amorphous InGaZnO4, In atom (bonded to 6 O; 3.56 Å from the defect) at an O vacancy holding one H (charge +1; as H on metal; the missing O was bonded to 1 In, 1 Ga and 2 Zn; nearest metals Ga at 2.0 Å, Zn at 2.2 Å, Zn at 2.4 Å, In at 3.0 Å and Ga at 3.1 Å) by HSE06 on r²SCAN geometries (remark: such values missed their lab check, which had only other elements; a learned potential made the glass) -> ¹¹⁵In NQCC (C_Q) -110 MHz
a-In–Ga–Zn–O with cation ratio In:Ga:Zn = 3:1:2, In atom (neighbours O at 2.12, 2.23, 2.25, 2.25 and 2.32 Å; H at 1.78 Å; nearest metal Zn at 3.06 Å; 1.78 Å from the defect) at interstitial H (charge -1; as H on metal; nearest metals In at 1.8 Å, In at 2.0 Å, In at 2.8 Å, In at 3.0 Å and In at 3.4 Å) by HSE06 on r²SCAN geometries (remark: such values missed their lab check, which had only other elements; a learned potential made the glass; usually not the lowest form at this charge; includes a lasting rearrangement of the glass) -> ¹¹⁵In NQCC (C_Q) -290 MHz, electric-field-gradient (EFG) asymmetry η 0.43
a-In–Ga–Zn–O with cation ratio In:Ga:Zn = 10:1:1, In atom (bonded to 5 O; 3.96 Å from the defect) at interstitial H (charge -1; as H on metal; nearest metals Zn at 1.8 Å, In at 2.0 Å, In at 2.1 Å, Zn at 3.2 Å and In at 3.3 Å) by LAK on r²SCAN geometries (remark: such values missed their lab check, which had only other elements; a learned potential made the glass; usually not the lowest form at this charge) -> ¹¹⁵In NQCC (C_Q) 233 MHz
amorphous In-Zn-O with In:Zn = 1:3, In atom (bonded to 6 O; 3.66 Å from the defect) at an O vacancy (charge +2; the missing O was bonded to 4 Zn; nearest metals Zn at 2.4 Å, Zn at 2.5 Å, Zn at 2.6 Å, Zn at 2.6 Å and Zn at 3.3 Å) by LAK on r²SCAN geometries (remark: such values missed their lab check, which had only other elements; a learned potential made the glass; includes a lasting rearrangement of the glass) -> ¹¹⁵In NQCC (C_Q) -226 MHz
a-In–Ga–Zn–O with cation ratio In:Ga:Zn = 5:1:3, In atom (bonded to 5 O; 3.65 Å from the defect) at an O vacancy (charge 0; the missing O was bonded to 3 In and 1 Zn; nearest metals Zn at 1.6 Å, In at 2.0 Å, In at 2.2 Å, In at 2.4 Å and In at 3.6 Å) by HSE06 on r²SCAN geometries (remark: such values missed their lab check, which had only other elements; a learned potential made the glass; it may ionize in a larger cell) -> ¹¹⁵In NQCC (C_Q) -370 MHz
amorphous In-Ga-Zn oxide (In:Ga:Zn = 5:1:6), In atom (bonded to 5 O at 2.09 to 2.31 Å), defect-free, quenched sample 2 by LAK on r²SCAN geometries (remark: such values missed their lab check, which had only other elements; a learned potential made the glass) -> ¹¹⁵In NQCC (C_Q) 329 MHz
amorphous In-Zn-O with In:Zn = 5:1, In atom (bonded to 5 O; 3.24 Å from the defect) at an O vacancy (charge +2; the missing O was bonded to 2 In and 1 Zn; nearest metals In at 1.9 Å, Zn at 2.0 Å, In at 2.2 Å, In at 3.0 Å and In at 3.2 Å) by r2SCAN (remark: such values missed their lab check, which had only other elements; a learned potential made the glass; the structure isn't a minimum in HSE06) -> ¹¹⁵In NQCC (C_Q) 204 MHz, electric-field-gradient (EFG) asymmetry η 0.78
a-In–Ga–Zn–O with cation ratio In:Ga:Zn = 2:1:3, In atom (bonded to 6 O; 3.96 Å from the defect) at interstitial H (charge +1; as a hydroxyl; nearest metals Zn at 2.5 Å, Zn at 2.5 Å, In at 2.7 Å, Zn at 2.7 Å and In at 3.0 Å) by r2SCAN (remark: such values missed their lab check, which had only other elements; a learned potential made the glass) -> ¹¹⁵In NQCC (C_Q) 237 MHz, electric-field-gradient (EFG) asymmetry η 0.80
a-In–Ga–Zn–O with cation ratio In:Ga:Zn = 2:3:1, In atom (bonded to 5 O; 3.03 Å from the defect) at interstitial H (charge -1; as a hydroxyl; nearest metals Ga at 2.4 Å, In at 2.6 Å, Ga at 2.6 Å, In at 3.0 Å and Zn at 3.1 Å) by r2SCAN (remark: such values missed their lab check, which had only other elements; a learned potential made the glass; metals trap two of the electrons, and in HSE06 such forms are almost never as stable as charge +1) -> ¹¹⁵In NQCC (C_Q) 192 MHz, electric-field-gradient (EFG) asymmetry η 0.87
amorphous In-Zn oxide (In:Zn = 1:2), In atom (bonded to 5 O; 3.23 Å from the defect) at interstitial H (charge +1; as a hydroxyl; nearest metals Zn at 2.4 Å, Zn at 2.6 Å, Zn at 2.6 Å, In at 2.7 Å and Zn at 2.8 Å) by HSE06 on r²SCAN geometries (remark: such values missed their lab check, which had only other elements; a learned potential made the glass) -> ¹¹⁵In NQCC (C_Q) -197 MHz
amorphous In-Ga-Zn oxide (In:Ga:Zn = 2:2:1), In atom (bonded to 7 O; 3.27 Å from the defect) at interstitial H (charge -1; as a hydroxyl; nearest metals Zn at 2.6 Å, In at 2.7 Å, In at 2.8 Å, In at 3.0 Å and Ga at 3.2 Å) by r2SCAN (remark: such values missed their lab check, which had only other elements; a learned potential made the glass; metals trap two of the electrons, and in HSE06 such forms are almost never as stable as charge +1; includes a lasting rearrangement of the glass) -> ¹¹⁵In NQCC (C_Q) 235 MHz, electric-field-gradient (EFG) asymmetry η 0.24
amorphous In-Ga-Zn oxide (In:Ga:Zn = 2:1:1), In atom (bonded to 5 O; 3.91 Å from the defect) at interstitial H (charge -1; as a hydroxyl; nearest metals In at 2.8 Å, In at 2.8 Å, In at 2.9 Å, In at 3.0 Å and In at 3.1 Å) by LAK on r²SCAN geometries (remark: such values missed their lab check, which had only other elements; a learned potential made the glass; it may ionize in a larger cell; metals trap two of the electrons, and in HSE06 such forms are almost never as stable as charge +1; includes a lasting rearrangement of the glass) -> ¹¹⁵In NQCC (C_Q) 195 MHz
amorphous In-Ga-O with In:Ga = 3:1, In atom (bonded to 5 O at 2.05 to 2.24 Å) (the higher in coupling of 2 such), defect-free, melt-quenched sample 3 by LAK on r²SCAN geometries (remark: such values missed their lab check, which had only other elements; a learned potential made the glass) -> ¹¹⁵In NQCC (C_Q) 307 MHz
In₂O₃ with an amorphous structure, In atom (bonded to 5 O; 3.95 Å from the defect) at an O vacancy holding one H (charge +1; as H on metal; the missing O was bonded to 4 In; nearest metals In at 2.0 Å, In at 2.5 Å, In at 2.6 Å, In at 3.0 Å and In at 3.7 Å) by LAK on r²SCAN geometries (remark: such values missed their lab check, which had only other elements; a learned potential made the glass) -> ¹¹⁵In NQCC (C_Q) -283 MHz
a-In–Ga–Zn–O with cation ratio In:Ga:Zn = 1:3:2, In atom (bonded to 5 O; to 6 O without the defect; 2.76 Å from the defect) at an O vacancy holding one H (charge +1; as H on metal; the missing O was bonded to 1 In, 1 Ga and 2 Zn; nearest metals Ga at 1.7 Å, Zn at 2.1 Å, Zn at 2.3 Å, In at 2.8 Å and Ga at 3.5 Å) by LAK on r²SCAN geometries (remark: such values missed their lab check, which had only other elements; a learned potential made the glass) -> ¹¹⁵In NQCC (C_Q) 350 MHz
amorphous In-Zn-O with In:Zn = 1:1, In atom (bonded to 5 O; 2.75 Å from the defect) at interstitial H (charge +1; as a hydroxyl; nearest metals Zn at 2.5 Å, Zn at 2.5 Å, In at 2.8 Å, In at 2.9 Å and In at 3.1 Å) by LAK on r²SCAN geometries (remark: such values missed their lab check, which had only other elements; a learned potential made the glass) -> ¹¹⁵In NQCC (C_Q) -110 MHz
a-In–Ga–Zn–O with cation ratio In:Ga:Zn = 4:1:1, In atom (bonded to 5 O; to 6 O without the defect; 2.46 Å from the defect) at an O vacancy holding one H (charge -1; as H on metal; the missing O was bonded to 2 In, 1 Ga and 1 Zn; nearest metals Zn at 1.8 Å, In at 1.8 Å, Zn at 2.5 Å, In at 2.7 Å and In at 3.5 Å) by LAK on r²SCAN geometries (remark: such values missed their lab check, which had only other elements; a learned potential made the glass; it may ionize in a larger cell; metals trap two of the electrons, and in HSE06 such forms are almost never as stable as charge +1) -> ¹¹⁵In NQCC (C_Q) 306 MHz
a-In–Ga–Zn–O with cation ratio In:Ga:Zn = 1:1:4, In atom (bonded to 5 O at 2.06 to 2.15 Å), defect-free, melt-quenched sample 4 by HSE06 on r²SCAN geometries (remark: such values missed their lab check, which had only other elements; a learned potential made the glass) -> ¹¹⁵In NQCC (C_Q) 209 MHz
a-In–Ga–Zn–O with cation ratio In:Ga:Zn = 3:2:1, In atom (bonded to 5 O at 2.06 to 2.30 Å), defect-free, melt-quenched sample 1 by r²SCAN with semicore states (remark: such values missed their lab check, which had only other elements; a learned potential made the glass) -> ¹¹⁵In NQCC (C_Q) -163 MHz
amorphous In-Ga-O with In:Ga = 1:5, In atom (bonded to 5 O; 3.45 Å from the defect) at an O vacancy holding two H (charge 0; as two H on metals; the missing O was bonded to 1 In and 3 Ga; nearest metals Ga at 2.1 Å, Ga at 2.1 Å, In at 2.3 Å, Ga at 2.8 Å and In at 3.5 Å) by r2SCAN (remark: such values missed their lab check, which had only other elements; a learned potential made the glass) -> ¹¹⁵In NQCC (C_Q) 293 MHz, electric-field-gradient (EFG) asymmetry η 0.39
a-In–Ga–Zn–O with cation ratio In:Ga:Zn = 3:1:1, In atom (bonded to 6 O at 2.12 to 2.28 Å), defect-free, melt-quenched sample 4 by r2SCAN (remark: such values missed their lab check, which had only other elements; a learned potential made the glass) -> ¹¹⁵In NQCC (C_Q) 153 MHz, electric-field-gradient (EFG) asymmetry η 0.69
a-In–Ga–Zn–O with cation ratio In:Ga:Zn = 4:2:3, In atom (bonded to 6 O; 3.86 Å from the defect) at an O vacancy holding one H (charge +1; as H on metal; the missing O was bonded to 1 In, 1 Ga and 2 Zn; nearest metals Zn at 1.8 Å, Zn at 2.1 Å, In at 2.5 Å, Ga at 2.9 Å and Zn at 3.4 Å) by HSE06 on r²SCAN geometries (remark: such values missed their lab check, which had only other elements; a learned potential made the glass) -> ¹¹⁵In NQCC (C_Q) -201 MHz
amorphous In-Ga-Zn oxide (In:Ga:Zn = 2:1:2), In atom (bonded to 6 O; 3.77 Å from the defect) at an O vacancy holding two H (charge +2; as one H on metal and a hydroxyl; the missing O was bonded to 2 In, 1 Ga and 1 Zn; nearest metals Zn at 1.9 Å, In at 2.2 Å, Ga at 2.4 Å, In at 2.6 Å and Zn at 3.2 Å) by LAK on r²SCAN geometries (remark: such values missed their lab check, which had only other elements; a learned potential made the glass; the sign means little, as η is near 1) -> ¹¹⁵In NQCC (C_Q) -279 MHz
amorphous In-Ga-O with In:Ga = 1:1, In atom (bonded to 7 O; 3.31 Å from the defect) at an O vacancy (charge +2; the missing O was bonded to 3 In; nearest metals In at 1.9 Å, In at 2.3 Å, In at 2.4 Å, In at 3.1 Å and Ga at 3.2 Å) by LAK on r²SCAN geometries (remark: such values missed their lab check, which had only other elements; a learned potential made the glass) -> ¹¹⁵In NQCC (C_Q) -117 MHz